Calculated properties

intermetallic VMo2, (010) slab, t_film ≈ 11 Å, surface ∥ parent {110}_cubic | HSE06 | calculated energy band gap: 0.0 eV
CdZn4O5 (cadmium zinc oxide) (I-4, No. 82), (100) face, 14.7-Å-thick slab | HSE03 | calculated energy band gap: 1.9 eV
HfTi2Se, (110) film, about 10 Å thick (on the ordered crystal's own axes) | HSE06 | calculated energy band gap: 0.0 eV
YAgS2 (P3m1), (11-20) surface, 4.0 Å film | HISS | calculated energy band gap: 3.6 eV
Ga3Al2As4Sb (Cm), (010) surface, 4.1 Å film | r²SCAN | calculated energy band gap: 1.9 eV
La6PS5 (C2/m), (010) surface, 12.4 Å film | GGA-PBEsol | calculated energy band gap: 0.0 eV
RuB (ruthenium monoboride) (Immm, No. 71), (010) face, 9.8-Å-thick slab | HSE06 | calculated energy band gap: 0.0 eV
intermetallic NbW3Mo6 (P21/m, No. 11), (010) face, 8.9-Å-thick slab | HSE12s | calculated energy band gap: 0.0 eV
HfTiNbN3 (hafnium titanium niobium nitride) (P3m1, No. 156), (11-20) face, 9.3-Å-thick slab | GGA-PBEsol | calculated energy band gap: 0.0 eV
SrTcO3 (strontium technetium oxide) (C2/m, No. 12), (001) face, 12.3-Å-thick slab | HSE06 | calculated energy band gap: 0.0 eV
rhombohedral lanthanum gallium oxide (R-3c, No. 167) | GGA-PBEsol | calculated energy band gap: 3.7 eV; vs experimental value: LaGaO3 (orthorhombic perovskite, Pnma): band gap = 4.4 eV
InGa3PAs3 (P1, No. 1) | HSE06 | calculated energy band gap: 1.0 eV
TaRu5Si4 (tantalum ruthenium silicide), (101) slab, ca. 9 Å thick, in the ordered crystal's own setting, outermost Ru sites occupied by Ir | r2SCAN-L | calculated energy band gap: 0.0 eV
intermetallic MgLaCuZn (F-43m, No. 216), (110) face, 4.9-Å-thick slab | HISS | calculated energy band gap: 0.0 eV
Ti2AlO5 (titanium aluminum oxide) (Cmcm, No. 63), (001) face, 14.5-Å-thick slab | BLYP+U | calculated energy band gap: 0.0 eV
TiGeTe6 (C2/m), sheet, 1 layer | HSE06+D3(BJ) | calculated energy band gap: 0.8 eV
L12 VIr3, (311) face, 3.4-Å-thick slab | HSE12s | calculated energy band gap: 0.0 eV
YTaIr2Sb2 (yttrium tantalum iridium antimonide) (Pmn21, No. 31), (100) face, 11.2-Å-thick slab | HSE06 | calculated energy band gap: 0.4 eV
BaSbAs (P21/m), (010) surface, 8.5 Å film | HSE06 | calculated energy band gap: 0.0 eV
Nb4AlC2As (P-6m2, No. 187), (11-20) face, 8.0-Å-thick slab | GGA-PBEsol | calculated energy band gap: 0.0 eV
FeSeO4 (ferrous selenate) (Pmn21, No. 31), (100) face, 11.9-Å-thick slab | HSE06 (remark: not the ground state) | calculated energy band gap: 3.0 eV
intermetallic Ti3FeRh2 (P4/mmm, No. 123), (110) face, 4.1-Å-thick slab | HSE06 | calculated energy band gap: 0.0 eV
intermetallic IrNiSn4 (P4/mmm, No. 123), (101) face, 14.5-Å-thick slab | r²SCAN | calculated energy band gap: 0.0 eV
intermetallic V3Rh2 (I4/mmm, No. 139) | HISS | calculated energy band gap: 0.0 eV